Calculated properties

Crystal	System	Method	Remark	¹¹⁵In quadrupole coupling C_Q (eQV_zz/h) [MHz]
amorphous In-Zn oxide (In:Zn = 5:1)	In atom (bonded to 6 O; 2.67 Å from the defect) at interstitial H (charge +1; as a hydroxyl; nearest metals In at 2.6 Å, In at 2.7 Å, In at 2.9 Å, In at 3.0 Å and In at 3.2 Å)	HSE06 on r²SCAN geometries	such values missed their lab check, which had only other elements; a learned potential made the glass; the sign means little, as η is near 1	-232